{"formula": "KNaGa2Te4", "sg": "I422", "case": "+1% uniaxial strain along [110]", "xc": "MACE-MPA-0 (machine-learned potential)", "remark": "without LO-TO splitting", "highest zone-center phonon [cm-1]": 207}
{"formula": "Ga₆InSb₇", "sg": "Imm2", "case": "+0.75% uniaxial strain parallel to [010]", "xc": "DFT (PBEsol)", "energy relative to the unstrained cell [meV/atom]": 0.362, "uniaxial stress, positive in tension [GPa]": 0.575}